Calculated properties

Task: estimate the Boltzmann equation in r2SCAN result for Sr<sub>3</sub>GeN<sub>3</sub> (space group R-3).
Answer: share of the lattice thermal conductivity that is tunnelling between modes at 300 K by the Boltzmann equation in r2SCAN 5.00 %, ratio of the best direction's lattice thermal conductivity to the worst's at 300 K by the Boltzmann equation in r2SCAN 1.13, lattice thermal conductivity in r2SCAN at 300 K in the worst direction 4.39 W/(m K), mean width of the phonons, as a share of their frequency, at 300 K by the Boltzmann equation in r2SCAN 2.00 % and mean lattice thermal conductivity at 300 K by the Boltzmann equation in r2SCAN 4.76 W/(m K)